{"compound": "tetragonal AgCdCuGeSe4", "space_group": "I-4", "system": "(103) slab, Ag termination above Se, from the bulk band edges", "method": "hybrid DFT (HSE06)", "ionization potential [eV]": 5.64}
{"compound": "triclinic C20H44Li2N4", "space_group": "P-1", "system": "(10-1) slab, H (out of C2H3) termination above H, H, CH, H, H, C2H2 (out of C2H3) and H, from the bulk band edges", "method": "hybrid DFT (HSE06)", "ionization potential [eV]": 4.18}
{"compound": "monoclinic Ge3S2Se", "space_group": "P21/m", "system": "(001) slab, Se termination above Ge, from the bulk band edges", "method": "r²SCAN+rVV10", "ionization potential [eV]": 4.91}
{"compound": "triclinic Sn2H3CPO3Cl2", "space_group": "P-1", "system": "(01-1) slab, SnH termination above Cl, from the bulk band edges", "method": "hybrid DFT (HSE06)", "ionization potential [eV]": 6.33}
{"compound": "La4Ga2O9", "space_group": "P21/c", "system": "(20-1) surface, ending in GaO2 over La4O5, from the bulk band edges", "method": "DFT (r2SCAN)", "ionization potential [eV]": 5.39}
{"compound": "CsCu2Sc3Te6", "space_group": "C2/m", "system": "(010) surface, ending in CsCu2Sc3Te6 over CsCu2Sc3Te6, from the bulk band edges", "method": "r²SCAN+rVV10", "ionization potential [eV]": 4.33}
{"compound": "triclinic NaLiCO3 (lithium sodium carbonate)", "space_group": "P1", "system": "(001) slab, Li termination above 2 Li, from the bulk band edges", "method": "DFT (r2SCAN)", "ionization potential [eV]": 5.94}
{"compound": "hexagonal CuLuO2", "space_group": "P63/mmc", "system": "(10-10) slab, CuO2 termination above 2 Lu, from the bulk band edges", "method": "hybrid DFT (HSE06)", "ionization potential [eV]": 5.83}
{"compound": "orthorhombic HgMg3S4", "space_group": "Pmn21", "system": "(110) slab, HgS termination above MgS, from the bulk band edges", "method": "DFT (r2SCAN)", "ionization potential [eV]": 6.61}
{"compound": "monoclinic ZrMo2O8 (zirconium molybdate)", "space_group": "C2/m", "system": "(001) slab, O termination above Mo, from the bulk band edges", "method": "hybrid DFT (HSE06)", "ionization potential [eV]": 9.79}
{"compound": "tetragonal Ag2AlGaTe4", "space_group": "I-4", "system": "(101) slab, Ag termination above Te, Ag, Te and Al, from the bulk band edges", "method": "r²SCAN+rVV10", "ionization potential [eV]": 5.18}
{"compound": "trigonal As2CoO6", "space_group": "P-31m", "system": "(10-11) slab, a half layer of Co termination above O, from the bulk band edges", "method": "hybrid DFT (HSE06)", "ionization potential [eV]": 8.88}